IrPt$_{2}$Zn [Cmmm] by r²SCAN → density of states within about 0.4 eV of the Fermi energy 0.675 states/eV per atom
Ag$_{4}$Cu$_{3}$Al (11$\bar{2}$0) surface [R3m], 7.0 Å thin film by GGA-PBEsol → density of states within about 0.2 eV of the Fermi energy 0.274 states/eV per atom